DFT results

Formula	System	Theory	Remark	Estimated kinetic energy of outward center-of-mass motion of escaped SiCl for a recoil of 9.622 eV [eV]
Si(111), with one H on each top Si atom, then modified (H replaced by Cl: 0.9 per nm²)	recoil ejection of SiCl from the surface, kick along the outward normal to the group SiCl as a whole, which has 3 Si-Si bonds to the surface and whose Si lies 2.09 Å below the highest atom, 1.15 nm² cell at 0 K	r²SCAN molecular dynamics	not checked against measurements	0.45